Compound	Space group	Case	Theory	Remark	Work function φ [eV]
WSTe	F-43m	(001) surface, 15.2 Å film	HSE12s	-	4.86
BaCaAs2	P-6m2	(11-20) surface, 7.1 Å film	r²SCAN+D4	doubtful: the cells may differ in a second way, such as a distortion that only some of them made, so their differences needn't come from the stated change	2.67
ZrRhAg2	I4/mmm	(100)-oriented surface, 5.7 Å thick film	HSEsol	-	4.44
TaAsTe	Immm	(001)-oriented surface, 12.9 Å thick film	HSE	-	4.88
LiTaIrAl	F-43m	(110)-oriented surface, 6.5 Å thick film	r²SCAN	-	3.79
NbFeSe2	P21/c	2D slab, number of layers: 2	r²SCAN	-	4.71
Fe2Hf3Si4	C2/m	(010)-oriented surface, 3.9 Å thick film	HSEsol	-	4.32
TaNi2Al	Fm-3m	(110) surface, 6.3 Å film	r²SCAN+rVV10	-	4.54